{"formula": "free-standing Hf₀.₅Zr₀.₅O₂ slab (parent phase: polar orthorhombic Pca21, orientation: (010), cation layers: 7)", "case": "Ps along c, interleaved Hf and Zr atomic layers, nothing adsorbed", "xc": "one-shot HSE06 on r2SCAN+rVV10 orbitals and geometries", "remark": "not checked against measurements; the k-mesh can miss a band edge", "ionisation energy (face with the higher vacuum level) [eV]": 8.16, "ionisation energy (face with the lower vacuum level) [eV]": 8.09, "electron affinity (face with the higher vacuum level) [eV]": 3.04, "electron affinity (face with the lower vacuum level) [eV]": 2.97, "theoretical band gap (counting any surface states) [eV]": 5.1}
{"formula": "freestanding (001)-oriented monoclinic HfO₂ (P21/c) thin film with a thickness of 6 cation layers", "case": "adsorbate density 2 H₂O/26 Å² on each face", "xc": "one-shot HSE06 on r2SCAN+rVV10 orbitals and geometries", "remark": "this method missed its lab check; sensitive to the arrangement of H; the k-mesh can miss a band edge", "ionisation energy (from the bulk band edge, mean of both faces) [eV]": 7.01}